Computed values

When a neutral Al antisite on the In site (site 1 of 3) in In5AlAs6 (No. 146) (24-atom cell, from the pure elements) is calculated with r2SCAN meta-GGA, the formation energy is -0.44 eV.

We ran PET-OMat-S (machine-learned potential) on neutral interstitial Bi in Ir2BiO6 (No. 162) (27-atom cell, from the pure elements) (remark: not the ground state) and found that its formation energy is 2.16 eV.

We ran DFT-LDA on a neutral Al antisite on the Pt site in PtCuAl6 (No. 123) (32-atom cell, from the pure elements) (remark: doubtful: it includes the strain energy of another functional's geometry) and found that its formation energy is 2.03 eV.

We ran DFT (PBEsol) on a neutral Y monovacancy (next to 4 Ca and 8 Y) in CaMgY2 (No. 99) (32-atom cell, from the pure elements) and found that its formation energy is 1.87 eV.

When a neutral He interstitial in LaHfGe3 (P63/mmc) (30-atom cell, from the pure elements) is calculated with DFT (PBEsol), the formation energy is 2.26 eV.

We ran r²SCAN+D3(BJ)-ATM+SOC on a neutral Pd antisite on the Mg site in MgZrPd2 (No. 123) (32-atom cell, from the pure elements) (remark: doubtful: it includes the strain energy of another functional's geometry) and found that its formation energy is 0.33 eV.

We ran PET-MAD-S 1.6 (machine-learned potential) on a neutral Cu antisite on the Al site (next to 12 Al) in CuAl7 (No. 1) (32-atom cell, Al-rich) and found that its formation energy is -0.19 eV.

We ran r2SCAN meta-GGA on a neutral Sb-on-P antisite (site 4 of 4) in Ga5P4Sb (Cm) (30-atom cell, from the pure elements) and found that its formation energy is 0.81 eV.

We ran N12 on a neutral Se monovacancy (site 2 of 2) in Zn4SSe3 (No. 121) (32-atom cell, from the pure elements) (remark: doubtful: it includes the strain energy of another functional's geometry) and found that its formation energy is 3.44 eV.

When a neutral Ti monovacancy (site 1 of 2) in Ti4InGeC2 (No. 187) (32-atom cell, from the pure elements) is calculated with r2SCAN meta-GGA, the formation energy is 4.71 eV.

When a neutral Sn antisite on the Cu site (site 1 of 3) in AuCuSn2 (No. 1) (24-atom cell, from the pure elements) is calculated with r²SCAN+D3(BJ) (remark: doubtful: it includes the strain energy of another functional's geometry), the formation energy is 0.64 eV.

We ran PET-MAD-S 1.6 (machine-learned potential) on a neutral vanadium monovacancy (next to 2 Rh and 6 V) in V7Rh (No. 229) (32-atom cell, Rh-rich) and found that its formation energy is 2.40 eV.